Calculated properties

1. Rb2GeBr3Cl2I (Cm, monoclinic), Cm atomic arrangement with 50% mixed pairs: LDA (remark: doubtful: it includes the strain energy of another functional's geometry) energy relative to the Cm order with 60% unlike pairs 2.127 meV/atom